Simulation summary

r2SCAN+rVV10 predicts that Ca₂HgBr₆ in C2/m has a monolayer electron affinity of 4.66 eV, a layer thickness between outermost atomic planes of 3.25 Å, a strain ε of the layer when freed from the bulk of 0.0 %, a stacking period per layer in the parent crystal of 6.30 Å and a nearest atom-pair distance across the interlayer gap of 3.91 Å. r2SCAN+rVV10 predicts that PtGeS₄ in C2/m has a monolayer electron affinity of 4.97 eV, a layer thickness between outermost atomic planes of 2.69 Å, a stacking period per layer in the parent crystal of 5.63 Å and a nearest atom-pair distance across the interlayer gap of 3.57 Å. r2SCAN+rVV10 gives ZrS2 in P63/mmc a monolayer electron affinity of 5.27 eV, a layer thickness between outermost atomic planes of 2.88 Å, a strain ε of the layer when freed from the bulk of 0.0 %, a stacking period per layer in the parent crystal of 6.42 Å and a nearest atom-pair distance across the interlayer gap of 3.54 Å. r2SCAN+rVV10 predicts that PaBr₃ in P1̄ has a monolayer electron affinity of 4.04 eV, a net moment μ_net of the free-standing layer of 2 μB per formula unit, a layer thickness between outermost atomic planes of 3.68 Å, a stacking period per layer in the parent crystal of 6.67 Å and a nearest atom-pair distance across the interlayer gap of 3.76 Å. r2SCAN+rVV10 predicts that PdSnSe₄ in C2/m has a monolayer electron affinity of 5.24 eV, a layer thickness between outermost atomic planes of 3.02 Å, a stacking period per layer in the parent crystal of 5.72 Å and a nearest atom-pair distance across the interlayer gap of 3.55 Å. r2SCAN+rVV10 predicts that TlAu₃O₆ in C2/m has a monolayer electron affinity of 4.80 eV, a layer thickness between outermost atomic planes of 1.65 Å, a stacking period per layer in the parent crystal of 3.51 Å and a nearest atom-pair distance across the interlayer gap of 2.68 Å. r2SCAN+rVV10 gives AgBiO₂ in P2₁/m a monolayer electron affinity of 2.64 eV, a layer thickness between outermost atomic planes of 3.58 Å, a stacking period per layer in the parent crystal of 6.02 Å and a nearest atom-pair distance across the interlayer gap of 2.75 Å. r2SCAN+rVV10 gives YPuBr₆ in C2 a monolayer electron affinity of 5.00 eV, a layer thickness between outermost atomic planes of 3.21 Å, a stacking period per layer in the parent crystal of 6.30 Å and a nearest atom-pair distance across the interlayer gap of 3.90 Å.